Formula & Space group & Functional & Bulk modulus [GPa] \\
\hline
MgHg6Se5Te2 & R3m & MACE-MPA-0 (machine-learned potential) & 38 \\
AlNiH$_6$ & R$\bar{3}$ & GGA-PBEsol & 33 \\
GaZr$_4$SiC$_2$ & P$\bar{6}$m2 & HSE06 hybrid DFT & 150 \\
CdLiRbF$_6$ & P312 & vdW-DF-C09 & 29 \\
Y$_4$Se$_3$S & Pm$\bar{3}$m & GGA-PBEsol & 91 \\
Zn$_2$HgCd$_2$Te$_5$ & R3m & Stillinger-Weber (force field) & 47 \\
Nb$_2$Ba$_2$O$_7$ & C2/m & GGA-PBEsol & 53 \\
BaIrAsO6 & P312 & SOGGA & 108 \\
Al$_2$Co & P4/mmm & DFT-LDA & 139 \\
Pd$_4$Ru$_3$CoSi$_4$ & I$\bar{4}$2m & PET-OMat-S (machine-learned potential) & 175 \\
MoTa & Cmmm & r2SCAN meta-GGA & 237 \\
SrIrZn2 & R3m & HSE06 hybrid DFT & 63 \\